Q: What does r2SCAN meta-GGA give for the tetragonal TiCuGa2(101) surface [P4/mmm]?
A: The work function is 4.28 eV.